First-principles data

[ωB97M-V/SMD//B3LYP-D4] the first transition state in the aqueous cleavage of the Si-C bond of SiF3-CH2OH (a cluster model of a low-k film, as made or after a plasma) by HF, 3 further explicit waters, etchant at 1 mol/L, associative path; at this point: Si-F forms and 2 H transfers: Si-C Wiberg bond order (bond to the leaving group) = 0.81, intrinsic atomic orbital charge on the central Si = 1.97 e, intrinsic atomic orbital charge on the leaving C = -0.48 e, Si-F Wiberg bond order (forming bond) = 0.12
[ωB97M-V/SMD//B3LYP-D4] first transition state in the aqueous oxidation of the Si-C bond of Si(OSiH3)(OH)2-CH3 (a cluster model of a low-k organosilicate) by peracetic acid, 3 further explicit waters, etchant at 1 mol/L, multistep oxidation; at this point: Si-O forms and 4 H transfers: Si-C Wiberg bond order (bond to the leaving group) = 0.80, intrinsic atomic orbital charge on the central Si = 1.78 e, intrinsic atomic orbital charge on the leaving C = -0.92 e, Si-O Wiberg bond order (forming bond) = 0.20
[ωB97M-V/SMD//B3LYP-D4] second intermediate in the aqueous cleavage of the Si-C bond of SiF3-CF3 (a cluster model of a low-k film, as made or after a plasma) by HF2⁻, 3 further explicit waters, etchant at 1 mol/L, associative path; at this point: adduct: Si-C Wiberg bond order (bond to the leaving group) = 0.60, intrinsic atomic orbital charge on the central Si = 1.88 e, intrinsic atomic orbital charge on the leaving C = 0.54 e
[ωB97M-V/SMD//B3LYP-D4] first intermediate in the aqueous cleavage of the Si-C bond of SiF3-CH2OH (a cluster model of a low-k film, as made or after a plasma) by HF2⁻, 3 further explicit waters, etchant at 1 mol/L, associative path; at this point: adduct: Si-C Wiberg bond order (bond to the leaving group) = 0.75, intrinsic atomic orbital charge on the central Si = 1.94 e, intrinsic atomic orbital charge on the leaving C = -0.49 e
[ωB97M-V/SMD//B3LYP-D4] the intermediate in the aqueous oxidation of the Si-C bond of Si(OSiH3)(OH)2-CH3 (a cluster model of a low-k organosilicate) by H2O2, 3 further explicit waters, etchant at 1 mol/L, multistep oxidation; at this point: adduct: Si-C Wiberg bond order (bond to the leaving group) = 0.76, intrinsic atomic orbital charge on the central Si = 1.77 e, intrinsic atomic orbital charge on the leaving C = -0.92 e
[ωB97M-V/SMD//B3LYP-D4] intermediate in the aqueous cleavage of the Si-C bond of Si(OH)3-CF3 (a cluster model of a low-k film, as made or after a plasma) by acid hydrolysis with H3O⁺, 3 further explicit waters, etchant at 1 mol/L, associative path; at this point: adduct: Si-C Wiberg bond order (bond to the leaving group) = 0.60, intrinsic atomic orbital charge on the central Si = 1.76 e, intrinsic atomic orbital charge on the leaving C = 0.55 e
[ωB97M-V/SMD//B3LYP-D4] the second transition state in the aqueous cleavage of the Si-C bond of Si(OH)F2-CH3 (a cluster model of a low-k organosilicate) by F⁻ with NH4⁺, 3 further explicit waters, etchant at 1 mol/L, its parts already together, associative path; at this point: Si-O forms and 2 H transfers: Si-C Wiberg bond order (bond to the leaving group) = 0.70, intrinsic atomic orbital charge on the central Si = 1.82 e, intrinsic atomic orbital charge on the leaving C = -0.92 e, Si-O Wiberg bond order (forming bond) = 0.49
[ωB97M-V/SMD//B3LYP-D4] the third transition state in the aqueous cleavage of the Si-C bond of SiF3-CH2SiH3 (a cluster model of SiC or SiCO) by water (helped by ethylenediamine), 3 further explicit waters, etchant at 1 mol/L, associative path; at this point: Si-C breaks and H transfer: Si-C Wiberg bond order (bond to the leaving group) = 0.16, intrinsic atomic orbital charge on the central Si = 1.95 e, intrinsic atomic orbital charge on the leaving C = -1.19 e
[ωB97M-V/SMD//B3LYP-D4] third transition state in the aqueous cleavage of the Si-C bond of SiF3-CH2NH2 (a cluster model of a low-k film, as made or after a plasma) by OH⁻, 3 further explicit waters, etchant at 1 mol/L, associative path; at this point: Si-C breaks and H transfer: Si-C Wiberg bond order (bond to the leaving group) = 0.18, intrinsic atomic orbital charge on the central Si = 1.94 e, intrinsic atomic orbital charge on the leaving C = -0.68 e